DFT results

DFT (LDA) predicts that Zr2Ni2In [Cmmm] has a calculated bandgap of 0.00 eV.
DFT-HSE06 gives SrEuAg2Cu2Ge4 [C222] a calculated bandgap of 0.00 eV.